Calculated properties

formula; space group; method; remark; result
Ta12IrRh3; Fm-3; GGA-PBEsol; -; "average DOS within approximately ±0.4 eV of the Fermi level 0.638 states/eV per atom; ΔE_mix vs. Pm-3n Ta3Ir and Pm-3n Ta3Rh 0.185 meV/atom"
CsYSnCl6; P312; DFT-LDA; doubtful; direction-averaged hole mass m_h (harmonic mean) 5.329 m₀